DFT-PBEsol predicts that Re_3 on β-Mo2N-structured tetragonal W2N(001), bare surface (lowest form found, including any reaction with the surface) (remark: the same calculation in r2SCAN+rVV10 missed its lab check; it reacts with the surface, and a lower structure may well be missing; the surface is metastable, as it has a lower form) has a per-atom dissociation energy of the supported cluster into isolated adatoms of 0.35 eV, a per-atom energy with the bulk metal as zero of 0.64 eV and an energy released per atom on forming the adsorbed cluster from free gas-phase atoms (positive if exothermic) of 8.15 eV.